Calculated properties

HISS + transition-state theory with a kT/h prefactor run on near-interface Si dangling bond backed by three Si, HfSiO4 on Si(001), 0.6 Å into the Si from interface 1, the upper (001) face of Si against HfSiO4, total charge 0, reaction: Si• + H2O → Si-OH + H (remark: one path at one site in one model; the released atom ends up bonded, not free; an end point may not be fully relaxed; more than one step, with one saddle converged; the path dips below its end; the products have a lower arrangement; not checked against measurements) finished: log10(k_rev/s⁻¹) with zero-point energy correction at 125 °C = 4.8, log10(k_rev/s⁻¹) with zero-point energy correction at 400 °C = 8.4